Simulation summary

Crystal & Space group & System & Functional & Remark & Result \\
\hline
GaAlB2As4 & Pm & - & PBEsol & doubtful & electron band mass 0.32 m_0 \\
HfZrAs2S2 & Imm2 & - & r²SCAN & - & N(E) within ~0.2 eV of EF 0.172 states/eV per atom \\
Ga5P2As3 & Cm & pressurized to 6 GPa & PBEsol & without LO-TO splitting & top zone-centre optical mode 392 cm^-1 \\
Ag2HgGeS2Te2 & C2 & - & HSE06 & - & heat of formation -0.24 eV/atom \\